Formula  Space group  Case  Functional  Remark  Result
Cs4WTeO6  P3  -  DFT-PBE  -  volume 29.4 Å³ per atom
Ni7Si4  P-6m2  (0001) in-plane biaxial strain of +1%, no out-of-plane cell relaxation  DFT-PBE  -  density of electronic states g(E) within roughly 0.4 eV on either side of the Fermi level 0.495 states/eV per atom
ordered Cd0.5Zn0.5S0.75Se0.25  P3m1  in the Mg2Zn2S3Se lattice  DFT (r2SCAN)  -  calculated direct band gap 1.370 eV
OsSe2  Pnnm  -  DFT (LDA)  -  calculated energy band gap 0.34 eV
Ba7CaSn8O24  Pm-3m  -  DFT-PBEsol  -  CBM effective mass 0.13 mₑ
Pt8Ge3Si5  Pm  -  PET-MAD-S 1.6 (machine-learned potential)  -  lowest optical-branch frequency at the BZ center (negative for an imaginary mode) -25.39 1/cm
ordered GeS0.25Se1.75  C2  (010) in-plane biaxial strain of +1.5%, no out-of-plane cell relaxation  DFT (r2SCAN)  -  CBM effective mass 0.82 mₑ
Pb2ZrTiO6  I4mm  -  TPSS  doubtful: it includes the strain energy of another functional's geometry  heat of formation -2.46 eV/atom
PbGe2  P-6m2  -  PET-MAD-S 1.6 (machine-learned potential)  -  lowest optical-branch frequency at the BZ center (negative for an imaginary mode) 21.44 1/cm
Cu3ZnO4  Pm-3m  -  DFT (LDA)  doubtful: it includes the strain energy of another functional's geometry  heat of formation -0.96 eV/atom
ZrWS4  P-6m2  -1% biaxial strain in the (0001) plane  GFN1-xTB (tight binding)  doubtful: it relaxed to a cell whose proportions differ from the given one's by over 8%  density of electronic states g(E) within roughly 0.2 eV on either side of the Fermi level 0.176 states/eV per atom; E_strained − E_unstrained 2.436 meV atom⁻¹; average in-plane stress (tensile positive) -2.086 GPa
NiAgCu2  P4/mmm  -  DFT-PBEsol  doubtful  density of electronic states g(E) within roughly 0.2 eV on either side of the Fermi level 0.545 states/eV per atom; average band velocity magnitude at EF 4.796 10⁵ m/s